Computed values

compound	symmetry	theory	volume [Å³/atom]
CuNb<sub>2</sub>F<sub>14</sub>	C2	r²SCAN+rVV10	14